First-principles data

Crystal, Symmetry, Theory, AFQMC correction to E_coh [eV/atom]
Ca2TiSiO6, Fm-3m, AFQMC on cohesion (against r2SCAN), -0.08
Rb₃TlF₆, I4/mmm, AFQMC on cohesion (against r2SCAN), -0.02
Cu₂BeGeS₄, I4̄, AFQMC on cohesion (against r2SCAN), 0.00
Ga2SnTe, I-42d, AFQMC on cohesion (against r2SCAN+rVV10), -0.07
CdGa₂SiAs₄, I4̄2m, AFQMC on cohesion (against r2SCAN), 0.06
monoclinic AlNbO4, C2/m, AFQMC on cohesion (against r2SCAN), 0.01
BeSiAsP, Cc, AFQMC on cohesion (against r2SCAN), 0.01
MgAl₂Se₄, I4̄, AFQMC on cohesion (against r2SCAN+rVV10), -0.08